{"formula": "MnFeAuC", "sg": "P2/m", "xc": "DFT-PBEsol", "incompressibility [GPa]": 200}
{"formula": "HfIrCu", "sg": "Cmcm", "xc": "DFT-PBEsol", "incompressibility [GPa]": 201}
{"formula": "MgWRh2", "sg": "P4/mmm", "xc": "DFT-PBEsol", "incompressibility [GPa]": 179}
{"formula": "BaNi₃Zn₂", "sg": "P6/mmm", "xc": "DFT-PBEsol", "incompressibility [GPa]": 101}
{"formula": "ScGa₃O₆", "sg": "P6̄m2", "xc": "SevenNet-l3i5 (machine-learned potential)", "incompressibility [GPa]": 172}
{"formula": "Ir₄Se₃SF₄", "sg": "R3m", "xc": "PET-MAD-S 1.6+D3(BJ) (machine-learned potential)", "incompressibility [GPa]": 52}
{"formula": "IrCo₇", "sg": "Fm3̄m", "xc": "PET-OMat-S (machine-learned potential)", "incompressibility [GPa]": 169}
{"formula": "MnAg3S4", "sg": "I-42m", "xc": "DFT-PBEsol", "incompressibility [GPa]": 72}
{"formula": "LiLu₂RuO₆", "sg": "P2₁/c", "xc": "SevenNet-l3i5 (machine-learned potential)", "incompressibility [GPa]": 106}
{"formula": "Ca₃Zn₃BiAs₂H₃", "sg": "R3", "xc": "DFT-PBEsol", "incompressibility [GPa]": 54}
{"formula": "MoPd", "sg": "Pmma", "xc": "PET-OMAD-S (machine-learned potential)", "incompressibility [GPa]": 249}
{"formula": "Ni₉Cu₂Ag", "sg": "C2/m", "xc": "EAM (force field)", "incompressibility [GPa]": 137}